When Ga4Tl4S6TeSe (Cm) is calculated with PET-OMAD-S (machine-learned potential), the shear sound speed (polycrystalline) is 1.637 km s⁻¹ and the elastic-constant Debye temperature TD is 188.7 K.
We ran PBEsol on Ni2CoCr (P4/mmm) (remark: doubtful) and found that its shear sound speed (polycrystalline) is 3.822 km s⁻¹ and its elastic-constant Debye temperature TD is 576.9 K.
We ran r2SCAN on Al4Si2SeS (I-4) and found that its shear sound speed (polycrystalline) is 3.843 km s⁻¹ and its elastic-constant Debye temperature TD is 451.3 K.
When GaIn5Cu2P4S4 (I-42m) is calculated with PET-OMAD-S (machine-learned potential), the shear sound speed (polycrystalline) is 2.434 km s⁻¹ and the elastic-constant Debye temperature TD is 288.1 K.
When PbSnIn2Au8Sb4 (Cmmm) is calculated with PET-OMat-S (machine-learned potential), the shear sound speed (polycrystalline) is 0.853 km s⁻¹ and the elastic-constant Debye temperature TD is 99.85 K.
We ran MACE-MPA-0 (machine-learned potential) on Al4Ru6MoCr (Amm2) and found that its shear sound speed (polycrystalline) is 3.849 km s⁻¹ and its elastic-constant Debye temperature TD is 531.8 K.
When PtCo2Ni3 (Pm) is calculated with EAM (force field), the shear sound speed (polycrystalline) is 2.357 km s⁻¹ and the elastic-constant Debye temperature TD is 350.4 K.
We ran PET-OMat-S (machine-learned potential) on Ag2Co8Nb5Ti (P2/m) and found that its shear sound speed (polycrystalline) is 2.424 km s⁻¹ and its elastic-constant Debye temperature TD is 336.4 K.